Computed values

We ran r2SCAN on Cu₁₃Al₃ (Amm2, orthorhombic) and found that its Drude plasma energy ħΩ_p is 7.04 eV, its square root of the mean-square Fermi velocity is 8.91 ×10⁵ m/s, its figure of merit ρ_0λ is 9.27 ×10⁻¹⁶ Ω m², its smallest principal plasma frequency is 6.80 eV, its maximum Drude plasma frequency is 7.44 eV and its ρλ along the most favorable axis is 8.64 ×10⁻¹⁶ Ω m².